We ran rev-vdW-DF2 on SiI4* → SiI3* + I* on the Si-terminated tetragonal MoSi2(112) surface (remark: this method missed its lab check; an adsorbate has partly split; the saddle is mainly another motion than the bond's breaking) and found that its barrier height from the adsorbed reactant to the transition state is 0.67 eV.
When aqueous-phase [Cu(C3H5NO2S)(H2O)]− (distorted T-shaped, singlet, ligand bound by 1 amine N and 1 thiol S; ligand, in any protonation state: L-cysteinate) is calculated with ωB97M-V/SMD//B3LYP-D4 with no outer waters, the energy of the highest occupied molecular orbital is -7.467 eV, the lowest unoccupied MO energy (orbital may be spatially diffuse) is 0.647 eV, the continuum solvation energy is -363.9 kJ/mol and the dipole moment about the center of mass is 17.26 D.
When the O_i-O_i associate in hexagonal La2O3 (in its lowest form at each charge) is calculated with DFT (r2SCAN) (remark: the pair may not be bound; not checked against measurements), the lowest eigenvalue of the elastic dipole tensor in charge state 0 (positive for lattice expansion) is 12.6 eV, the median of the three elastic dipole tensor eigenvalues for the defect with charge 0 (positive when the crystal tends to expand) is 14.1 eV and the elastic dipole tensor, max. principal value (q = 0, > 0 for expansion) is 21.8 eV.
When the reaction TaCp(CO)4(g) + 2 SiCl4(g) + 13/2 H2(g) → TaSi2(s) + 5/2 C2H4(g) + 4 CO(g) + 8 HCl(g) is calculated with ωB97M-V with measured sublimation enthalpies and rev-vdW-DF2's formation energy of the solid (remark: this method missed its lab check), the ΔrH(298 K) is 6.67 eV.
When the point defect Nb_C in 3C-SiC [#216] (charge +1, Nb relaxed off the site, no free-carrier scattering, 1e20 defects/cm³) is calculated with HSE06 (partly with r²SCAN force constants) + T-matrix and Boltzmann transport (remark: the same calculation in r2SCAN missed its lab check on dopants that give free carriers; the defect's scattering is probably a little low; may not be converged in the phonon mesh; from a small supercell, whose images affect the defect strongly), the κ_lat(200 K) is 219 W/m·K, the κ_lat(400 K) is 136 W/m·K and the κ_lat(600 K) is 103 W/m·K.
When P-4m2 Si3Ge containing P_Si substitutional defects at 7.5×10²⁰ cm⁻³ (2.08% of all Si sites) (ordered alloy, periodic array of neutral dopants, site beside 4 Si, at the undoped r2SCAN lattice, site symmetry -42m, no spin-orbit coupling) is calculated with LAK on r²SCAN geometries (remark: the same calculation in HSE06 missed its lab check; another form is close in energy, and other methods may prefer it), the m*_opt (undoped host, rigid bands, same electron concentration) is 0.456 m0 and the unscreened free-carrier plasma energy from rigid filling of the undoped host's conduction bands to the same electron concentration is 1.51 eV.
We ran LAK on r²SCAN geometries on a Ga atom (neighbours O at 1.85, 1.88, 1.92 and 2.02 Å; H at 1.85 Å; nearest metal Zn at 2.86 Å; 1.85 Å from the defect) at an O vacancy holding one H (charge 0; as H on metal; the missing O was bonded to 1 In, 1 Ga and 2 Zn; nearest metals Zn at 1.7 Å, Zn at 1.9 Å, Ga at 2.2 Å, In at 2.3 Å and Zn at 2.8 Å) in amorphous In-Ga-Zn oxide (In:Ga:Zn = 1:3:6) (remark: a learned potential made the glass; it may ionize in a larger cell; this form is never the stable one in HSE06) and found that its integrated s spin density within the atom's PAW sphere is 0.011 electrons, its p contribution to the atom's net spin in its projector augmented-wave (PAW) sphere is 0.019 electrons and its d-orbital spin population in the atom's PAW sphere is 0.005 electrons.
When the aqueous conversion of [Sn(C5H7O2)(H2O)2]⁺ (distorted seesaw, singlet, ligand bound by 2 carbonyl O) to [Sn(C5H7O2)(H2O)3]⁺ (square pyramidal, singlet, ligand bound by 2 carbonyl O) (balanced by liquid water; ligand, in any protonation state: acetylacetonate) is calculated with LC-ωPBE-D3(BJ)/SMD//B3LYP-D4 with no outer waters (remark: not checked against measurements), the ΔG⦵ at 25 °C is 20.6 kJ/mol.
When Sc4NCl6 [#55] (r2SCAN structure, axes c < a < b) is calculated with DFT (r2SCAN), the ballistic conductance per unit area across the (111) plane is 0.279 ×10¹⁵ S/m².
We ran rev-vdW-DF2 on the reaction CCCCC* → CCCC* + C* on the Si-terminated tetragonal WSi2(112) surface (remark: the saddle has no imaginary mode on a rigid slab) and found that its transition-state C–C bond length for the bond being broken is 2.34 angstrom, its Bader charge on the adsorbate in the transition state (net) is -6.29 e and its ZPVE correction to the forward barrier height is -0.11 eV.
When Si-terminated NiSi2(111) with subsurface interstitial Cl (2.0 Cl atoms/nm², most stable site 2.58 to 5.16 Å deep) is calculated with BEEF-vdW on rescaled rev-vdW-DF2 geometries (remark: the same calculation in rev-vdW-DF2 missed its lab check on pure metals; a whole plane shifted sideways, so it may depend on the slab's size), the energy of absorption per Cl atom from HCl gas, releasing ½ H2 gas (negative for exothermic uptake) is 5.39 eV and the E_rel with respect to Cl_ads is 6.64 eV.
We ran HSE06 on r²SCAN geometries on an O atom (bonded to 1 In, 1 Ga and 2 Zn at 1.87 to 2.22 Å) in In-Ga-Zn oxide (amorphous, 2:2:1 metal atomic ratio) (defect-free, quenched sample 7) (remark: such values missed their lab check; a learned potential made the glass) and found that its ¹⁷O quadrupolar coupling constant C_Q is 4.89 MHz.